Simulation summary

| formula | space group | system | functional | remark | result | measured |
|---|---|---|---|---|---|---|
| θ-Al2O3 | C2/m | vacancy of Al, charge +1, spin 1, on the Al site with 4 O at a mean 1.77 Å, about C1 symmetry, nucleus: Al with 5 O at 1.79 to 1.95 Å, part of the defect, 3.49 Å from the atom with the most spin | PBEsol on HSE06 geometries | the state is in doubt | e²qQ/h of ²⁷Al -8.63 MHz; site spin magnetisation (Voronoi-cell integration) -0.002 electrons | - |
| GaN with 20.8% cation-site Sc doping in the layered-hexagonal (h-BN-type) phase, layers held planar | - | fully relaxed Ga₃₈Sc₁₀N₄₈ supercell, one special quasi-random structure | r2SCAN+rVV10 | the same calculation in HSE06 missed its lab check | calculated band-gap energy (counting any defect levels) 1.97 eV | - |
| V_N near the Si₃N₄/GaN interface on the polar faces of GaN | - | d = 3.9 Å from interface 1 into GaN, (0001) Ga-face of GaN abutting Si₃N₄, NN: 4 Ga | DFT-HSE06 | one site in one model | spin-only total magnetic moment of the supercell, charge state -1 0.00 μB; nearest Ga–Ga spacing across the vacancy for q = -1 2.66 angstrom | - |
| amorphous indium zinc oxide with an atomic In:Zn ratio of 1:5 | - | Zn atom (neighbours O at 1.89, 1.96 and 2.00 Å; H at 1.71 Å; nearest metal Zn at 2.77 Å; 1.71 Å from the defect) at an O vacancy holding one H (charge +1; as H on metal; the missing O was bonded to 1 In and 3 Zn; nearest metals Zn at 1.9 Å, Zn at 2.0 Å, In at 2.4 Å, Zn at 2.8 Å and Zn at 3.1 Å) | r2SCAN ΔSCF | not checked against measurements; a learned potential made the glass; without the cell's charged background, about 0.2 eV higher per unit of positive charge | ΔEB(Zn 2p) with respect to the pristine-film Zn average 0.34 eV | - |
| an isolated pair of neutral He and V atoms | - | lowest electronic state found, relative to the separate atoms | scalar-relativistic CCSD(T) | not checked against measurements | E_int at R = 0.3 Å 489.4 eV; E_int at R = 0.35 Å 336.7 eV; E_int at R = 0.4 Å 237.7 eV; E_int at R = 0.45 Å 172.3 eV; E_int at R = 0.5 Å 127.9 eV; E_int at R = 0.6 Å 75.45 eV | - |
| Al | Fm-3m | free-standing 1.2 nm thick (100) film, 6 atomic layers, 300 K, current along [011], by projection on atomic spheres | DFT-r2SCAN | - | relative contribution of atomic layer 1 from the top to the ballistic conductance 18.7 %; relative contribution of atomic layer 2 from the top to the ballistic conductance 14.8 %; relative contribution of atomic layer 3 from the top to the ballistic conductance 16.4 % | - |
| amorphous gallium zinc oxide with an atomic Ga:Zn ratio of 2:1 | - | Zn atom (bonded to 4 O at 1.93 to 2.06 Å), defect-free, melt-quenched sample 1 | DFT-r2SCAN | such values missed their lab check; a learned potential made the glass | ⁶⁷Zn C_Q 15.9 MHz; electric-field-gradient (EFG) asymmetry η 0.47 | - |
| SiBrI* decomposition to SiI* + Br* on the Si termination of C49-TiSi₂(021) in the a < c < b cell setting | - | - | harmonic transition-state theory on rev-vdW-DF2 | this method missed its lab check on barriers; the surface itself rearranges | log10(k1/s⁻¹), forward step, T = 200 °C 9.9; log10(k1/s⁻¹), forward step, T = 300 °C 10.3; log10(k1/s⁻¹), forward step, T = 400 °C 10.6; log10 of the backward rate constant in site⁻¹ s⁻¹ at 300 °C and unit coverages 3.6 | - |
| ZrCp(NMe2)3 adsorbed on bare AlN(10-10) | - | coverage 0.59 per nm², intact | RPBE-D3//r2SCAN+rVV10 | not checked against measurements; partly dissociated, with a bond stretched by over 18%; at best metastable, as a reacted form is lower in r2SCAN+rVV10 | E_ads (negative for stable adsorption) -4.07 eV | - |
| Ga₂O₃ in the amorphous state | - | Ga atom (bonded to 5 O at 1.87 to 1.98 Å) (the higher in coupling of 2 such), defect-free, melt-quenched sample 4 | r2SCAN with semicore states | such values missed their lab check; a learned potential made the glass; the sign means little, as η is near 1 | ⁷¹Ga C_Q 17.0 MHz | - |
| Ir self-diffusion along the coherent interface of Ir(111) with Ru(0001) | - | 1:1 coincidence cell, rotation angle 0°, Ru strained by 0.5% and 0.5% | DFT-PBEsol | the same calculation in r2SCAN missed its lab check; an idealized interface | activation energy for Ir vacancy migration along [1̄01] 2.73 eV; activation energy for Ir vacancy migration along [12̄1] 2.73 eV | - |
| bare Mo(110) | - | bis(ethylcyclopentadienyl)ruthenium adsorbed on a full inhibitor layer of pyridine (bound by pyridine → C5H4N* + ½ H2; 4.6 per nm²), 1.54 nm² cell, gas at 10 Pa | transition-state theory on r2SCAN+rVV10 | not checked against measurements; with estimated vibrations | lg θeq for molecular adsorption at 250 °C, with no reactions considered -7.7 | - |
| the reaction CH2CHC* → CHCHC* + H* on Ru(10-11) | - | - | rev-vdW-DF2 | not checked against measurements | ΔE of reaction with adsorbates at infinite separation -0.39 eV | - |
| the reaction Rh(cyclo[CH2CH2CHCHCH2CHCHCH])(EtCp)* → Rh(EtCp)* + cyclo[CH2CH2CHCHCH2CHCHCH]* on Rh(211) | - | - | optB88-vdW//rev-vdW-DF2 | this method puts whole depositions too far uphill | ΔE of reaction with adsorbates at infinite separation -1.00 eV | - |
| zincblende Si₀.₅Ge₀.₅ | F4̄3m, #216 | Ir-on-Si substitution (IrSi), an ordered alloy, charge +1, atom: Ge with 1 Ir at 2.39 Å and 3 Si at 2.42 Å, 2.4 Å from the defect | PBEsol ΔSCF on r2SCAN geometries | such values missed their lab check; one k-point can split like atoms by about 0.3 eV; less sure, as charge may have moved towards the hole | EB(Ge 2p) − EB(Ge 2p, perfect crystal) 0.19 eV | - |
| reaction 2 RuAl(s) + AlH(CH3)2(g) → Ru2Al3(s) + 1/4 C(s) + 7/4 CH4(g) | - | - | rev-vdW-DF2 | this method missed its lab check, putting depositions too far uphill | electronic reaction energy ΔEr -2.38 eV; reaction Gibbs energy at 200 °C with all gaseous species at partial pressures of 1 bar -2.33 eV; reaction Gibbs energy at 300 °C with all gaseous species at partial pressures of 1 bar -2.35 eV; reaction Gibbs energy at 400 °C with all gaseous species at partial pressures of 1 bar -2.35 eV | - |
| BF₃ adsorbed on bare θ-TaN(0001), ending in Ta | - | molecularly adsorbed at 1.12 per nm² | r2SCAN+rVV10 | the surface is metastable, as it has a lower form | adsorption-induced deformation energy of the surface 0.12 eV; distortion energy of the adsorbate, E_dist,ads 1.97 eV; interaction energy between the distorted adsorbate and distorted surface -3.67 eV; nonlocal correlation contribution to the adsorption energy (dispersion) -0.29 eV; change in zero-point energy upon adsorption -0.01 eV; ω_max of the adsorbate (harmonic) 985 1/cm | - |
| H₂S/H(1 ML, fcc)/Co(0001) | - | molecularly adsorbed at 1.19 per nm² | r2SCAN+rVV10 | - | min. nonbonded d(S···H), S in adsorbate, H in surface 2.87 angstrom; largest change in S-H bond length on adsorption 0.003 angstrom | - |
| Si(100)-(2×1), with one H on each dimer atom | - | reaction Si-H* + HfI4 → Si-HfI3* + HI (ligand exchange on a hydrogen-ended surface), 1.18 nm² cell | transition-state theory on ωB97M-V//r2SCAN+rVV10 | not checked against measurements | log10 of the rate in s⁻¹ per unoccupied site for gas-phase reactant at 1 Torr crossing the barrier at 100 °C -14.6; log10 of the rate in s⁻¹ per unoccupied site for gas-phase reactant at 1 Torr crossing the barrier at 200 °C -11.4; log10 of the rate in s⁻¹ per unoccupied site for gas-phase reactant at 1 Torr crossing the barrier at 300 °C -9.2; log10 of the rate in s⁻¹ per unoccupied site for gas-phase reactant at 1 Torr crossing the barrier at 400 °C -7.7; lg(k/s⁻¹), adsorbed state → TS, at 100 °C -9.3; lg(k/s⁻¹), adsorbed state → TS, at 200 °C -4.5 | - |
| rutile-structured TiO₂ with 1 aluminum substituted for titanium and 1 interstitially incorporated hydrogen per 8 formula units | - | most stable candidate in the search, (110) layer of P1 symmetry locked in plane to the IrO₂ lattice | DFT-PBEsol | not checked against measurements | lowest optical phonon frequency ω(Γ) for the 25-atom cell with no LO-TO correction 67 1/cm; highest zone-centre optical phonon frequency in the 25-atom cell without LO-TO splitting 3171 1/cm | - |
| V_O in a-In-Ga-O (In:Ga = 1:2) | - | sample #2 (180 atoms), Fermi level at the CBM, relative to ½O₂ | DD-PBE0 | a learned potential made the glass; not checked against measurements | defect formation energy at the lowest-energy site, q = 0 2.48 eV | - |
| the aqueous equilibrium [Ru(C2O4)(H2O)4]⁺ ⇌ [Ru(C2O4)(OH)(H2O)3] + H⁺ | - | ligand, in any protonation state: oxalate | r2SCAN-D4/SMD//B3LYP-D4 with no outer waters and a literature proton hydration energy | the same calculation in ωB97M-V/SMD missed its lab check; the method's mean absolute error on like measurements is 4.0 log units | pKa (25 °C) -1.4 | - |
| hexagonal gallium nitride | - | Hg-on-Ga substitution (HgGa), minimum-energy configuration at every charge state | DFT-r2SCAN | not checked against measurements | acceptor ionization energy (0/−1) 0.44 eV; shift per unit pressure of the (0/-1) defect level measured from the valence band edge, ET − EV 2 meV/GPa; d(EC − ET)/dp, 0/-1 level 34 meV/GPa | GaN (wurtzite, P63mc): defect level above the valence band 0.41 eV (for Hg, acceptor, Ga site) |
| one Pd adatom on free-standing monolayer 1H-MoS₂ with two S vacancies, one per face at the closest possible separation, under 2% biaxial tensile strain | - | - | r2SCAN+rVV10 | this method missed its lab check | binding energy at the global-minimum site with respect to the free atom, positive if bound 4.47 eV; transition-state energy for penetration relative to the free atom -1.98 eV; most favorable site energy measured from bulk palladium -0.04 eV; formation energy of the pass-through transition state, referenced to bulk Pd 2.46 eV; energy at the most stable site relative to an adatom on the pristine sheet -1.70 eV; ΔETS for passing through the sheet (ref. adatom on pristine sheet) 0.79 eV | - |